At the r2SCAN+rVV10 level, SiCl$_{4}$/(2×1)-O/Mo(110) with half a monolayer of threefold-site O (undissociated, 0.89 molecules/nm²) (remark: at best metastable, as a reacted form is lower in r2SCAN+rVV10) shows a shortest nonbonded distance from adsorbate Cl to surface Mo of 3.45 Å and a largest change in Si-Cl bond length on adsorption of 0.013 Å.